| Formula | System | Theory | Remark | Result |
|---|---|---|---|---|
| Cd in contact with In2AsP(001) | - | r2SCAN with HSE06 band edges | this method failed a lab check: a barrier's change between two contacts on one III–V crystal; this method failed a lab check: a barrier's change between two nitrides or other such compounds on Si or Ge | n-SBH 0.22 eV; p-SBH 0.53 eV |
| WSi2 in contact with Si(001), with interfacial Y | - | DFT (r2SCAN) | - | interfacial energy 1.41 J m⁻² |
| Au on BAs(001) | - | DFT (r2SCAN) | - | interfacial energy 0.65 J m⁻² |
| Si_Al, Si_Ga or Si_In at the In0.5Al0.5As/In0.5Ga0.5As(001) interface | sheet concentration of 1.44×10¹⁴ atoms/cm² | DFT (r2SCAN) | - | bulk-to-interface segregation energy ΔE_seg (In0.5Ga0.5As bulk reference) 0.03 eV; bulk-to-interface segregation energy ΔE_seg (In0.5Al0.5As bulk reference) -0.23 eV; partition energy in In0.5Al0.5As relative to In0.5Ga0.5As 0.27 eV |